Simulation summary

Calculations on the (201) surface of La2O2(O2) (C2/m) with r2SCAN yield a specific surface energy of 0.83 J/m^2. With r2SCAN, we obtain for the Sc4O5F2(110) surface (I4cm) a specific surface energy of 1.21 J/m^2. Calculations on the Li2BeSnTe4(112) surface (I-4) with r²SCAN+rVV10 yield a specific surface energy of 0.49 J/m^2. With r²SCAN+rVV10, we obtain for the CsRbZn2MnTe4(100) surface (Ima2) a specific surface energy of 0.31 J/m^2. Calculations on the Rb3Cu5Se5(021) surface (C222_1) with PBEsol yield a specific surface energy of 0.25 J/m^2. With r2SCAN, we obtain for the (041) surface of Ca3Ni2Ga3 (Cmcm) (no spin) a specific surface energy of 0.80 J/m^2. Calculations on the CrNbO4(11-1) surface (P2/c) with r²SCAN+U yield a specific surface energy of 1.17 J/m^2. Calculations on the KTlS(101) surface (Pnma) with PBEsol yield a specific surface energy of 0.20 J/m^2. Calculations on the (0001) surface of TlRhSe2 (R-3m) (another cut) with r2SCAN yield a specific surface energy of 0.44 J/m^2. Calculations on the AlGe2Si2As(11-22) surface (P3m1) with r2SCAN yield a specific surface energy of 1.25 J/m^2. With r²SCAN+rVV10, we obtain for the MgAl2SiP4(100) surface (Pmc2_1) a specific surface energy of 1.03 J/m^2. With r2SCAN, we obtain for the (110) surface of ScAlN2 (Pna21) a specific surface energy of 1.90 J/m^2.